DFT results

In3AlPNSb2 in Pm was studied in r2SCAN meta-GGA (remark: doubtful: the cell and its end members may not have kept one structure), where its energy of mixing from In3AlP2Sb2 and In3AlN2Sb2 in the Pm structure equals 64.33 meV/atom.